First-principles data

HSE06 ΔSCF on r²SCAN+rVV10 geometries predicts that a C atom (in C6H16HfN2O; bonded to 3 H and N; one of 2 alike) of the adsorbed product of the step O-Hf(NEtMe)3* + O → O-HfO(NEtMe)2* + NEtMe (earlier: Hf(NEtMe)4 binds at O-H and loses NEtMe as HNEtMe) on (101)-oriented α-cristobalite SiO2 with a single-silanol surface concentration of 4.9 × 10¹⁴ cm⁻² (areal coverage of 0.61 per square nanometer) (remark: not checked against measurements; the product may have lower forms) has a carbon 1s core-electron binding-energy shift relative to C bonded to 3 H and N in gaseous Hf(NEtMe)4, averaged over 4 such atoms of 0.44 eV.

HSE06 ΔSCF on r²SCAN+rVV10 geometries gives a C atom (in C5H7O2; bonded to 3 H and C; one of 2 alike) of reacted acetylacetone (enol) (split into C5H7O2 (on Al) and H (on O)) on pristine (0001) facet of α-phase Al2O3 (areal coverage of 0.73 per square nanometer) (remark: not checked against measurements; other products may be lower) a C 1s core-level shift relative to C bonded to 3 H and C in gas-phase Hacac, averaged over 2 such atoms of -0.69 eV.

r²SCAN ΔSCF on r²SCAN+rVV10 geometries gives a C atom (in C4H10AlO; bonded to H, O and 2 C) of reacted AlMe2(OiPr) (split into C4H10AlO (on Hf and O) and CH3 (on Hf)) on bare (001) surface of monoclinic HfO2 (areal coverage of 0.95 per square nanometer) (remark: not checked against measurements; the surface is metastable, as it has a lower form; other products may be lower) a ΔEB(C 1s) relative to C bound to H, O and 2 C in the free Me2Al(OiPr) molecule of 0.06 eV, an initial-state part of the C 1s shift (relative to C bonded to H, O and 2 C in gaseous AlMe2(OiPr)) of 1.21 eV and a ΔEFS, final-state contribution to the C 1s BE shift relative to C bonded to H, O and 2 C in gaseous DMAI of -1.15 eV.